HSE06 gives Zr replacing Si in zinc-blende SiC (electrically neutral) (remark: from a small supercell, whose images affect the defect strongly) a distance from Zr to C (the 4 nearest C) of 2.09 Å and a stretching force constant between Zr and C (the 4 nearest C) of 14.5 eV/Å².

r2SCAN gives substitutional Zr in diamond (C) (electrically neutral) a distance from Zr to C (the 3 nearest C) of 1.89 Å, a stretching force constant between Zr and C (the 3 nearest C) of 34.2 eV/Å², a distance from Zr to C (the 4th nearest C) of 2.11 Å and a stretching force constant between Zr and C (the 4th nearest C) of 17.7 eV/Å².